First-principles data

compound  space group  case  theory  remark  result
Sr₂Ga₂Ge  C2/m, monoclinic  (010) slab, 4.2 Å thick film  r²SCAN  -  γ_surf 0.74 J m-2
B1 uranium monoantimonide  -  (001) slab, 18.3 Å thick film  PBEsol+SOC  -  γ_surf 0.84 J m-2
Ir₂PtNiAl₄  P4mm, tetragonal  (110) slab, 8.3 Å thick film  GGA-PBEsol  -  γ_surf 1.88 J m-2
Mn3VCr3Ru  Pmmm  -  OFR2  doubtful  formation enthalpy -0.02 eV per atom
Cd2SnSiAs4  I-42m  -  HSE  -  mean density of states in a window of roughly ±0.4 eV centred on E_F 0.069 states/eV per atom
AgAuN₂O₆  P2, monoclinic  -  SCAN+rVV10  doubtful: it relaxed to a cell whose proportions differ from the given one's by over 8%  volume per atom 12.9 Å^3/atom
Y₃Ru₂Zn  P4/mmm, tetragonal  -  GGA-PBEsol  -  mean density of states in a window of roughly ±0.2 eV centred on E_F 0.621 states/eV per atom; Hill shear modulus 41.39 GPa; E_VRH 108.3 GPa; C11 173.2 GPa; C12 64.76 GPa; C13 62.20 GPa
thorium disulphide  Fm3̄m, cubic  -  HSE  -  calculated E_g (direct) 3.366 eV
dirubidium manganese tetrachloride  I4/mmm, tetragonal  Br_{Cl} defect (next to 1 Mn), 1/16 substitution  HSE  -  calculated largest gap near E_F 5.166 eV; calculated E_gap (HOMO-LUMO) 5.166 eV; total magnetization of the cell 0.000 μB; maximum site-projected spin moment 4.593 μB
PdNi2Ge2Si  P4mm  -  vdW-DF-cx  -  volume per atom 14.0 Å^3/atom
VFe2Pd6  Fmmm  (001) surface, 11.5 Å film  GGA-PBEsol  doubtful  workfunction 4.79 eV
Ti₂Ta₅  I4/mmm, tetragonal  neutral V_{Ta} defect (next to 13 Ta and 1 Ti), 35-atom simulation cell, Ta-rich chemical potentials  r²SCAN  -  E_f 2.55 eV
ruthenium diboride  Pmmn, orthorhombic  Lu_{Ru} defect, 1/8 substitution  HSE  -  mean density of states in a window of roughly ±0.4 eV centred on E_F 0.189 states/eV per atom
ScFe4As2  P42/mnm  (001) surface, 9.3 Å film  r²SCAN  -  mean density of states in a window of roughly ±0.2 eV centred on E_F 0.735 states/eV per atom; spin polarization ratio near the Fermi energy -43.86 %; maximum site-projected spin moment 2.783 μB
MgNiP  P4/nmm  (100) surface, 7.5 Å film  MACE-MPA-0 (machine-learned potential)  -  γ_surf 0.95 J m-2
Ba₃AlSb₂O₉  P3̄m1, trigonal  N_{O} defect (next to 2 Sb), 1/18 substitution  r²SCAN  -  mean density of states in a window of roughly ±0.4 eV centred on E_F 0.039 states/eV per atom
Li₄CuNBr₂  Immm, orthorhombic  -  r2SCAN+D4  doubtful  electron band mass 0.45 m_e
Sc8FeRu3Pd4  I4/mmm  -  TM  doubtful  mean density of states in a window of roughly ±0.4 eV centred on E_F 0.356 states/eV per atom
tetragonal silicon(IV) sulfide  -  Cu_{Si} defect, 1/8 substitution  MACE-MPA-0 (machine-learned potential)  -  substitution energy 3.48 eV
SrCaCoMoO₆  I4̄, tetragonal  -  r²SCAN  -  mean density of states in a window of roughly ±0.4 eV centred on E_F 0.181 states/eV per atom; maximum site-projected spin moment 2.673 μB
Rh₄Co  I4/m, tetragonal  (110) slab, 8.3 Å thick film  r2SCAN+rVV10  doubtful: it includes the strain energy of another functional's geometry  γ_surf 3.07 J m-2
Ag₂CuPTe₄  I4̄, tetragonal  neutral V_{Ag} defect (site 2 of 2), 32-atom supercell, elemental reference states  HSE  -  E_f 0.94 eV
Ba₃Sn₂BiO₉  P3̄m1, trigonal  neutral Bi_{Sn} defect, 30-site supercell  GGA-PBEsol  -  mean density of states in a window of roughly ±0.4 eV centred on E_F 0.085 states/eV per atom
Cu₂HgSiS₄  I4̄2m, tetragonal  (100) slab, 5.4 Å thick film  GGA-PBEsol  -  average nearest-neighbor distance 2.173 Å; film thickness (nucleus to nucleus) 5.211 Å; minimum atomic pair distance r_min 2.065 Å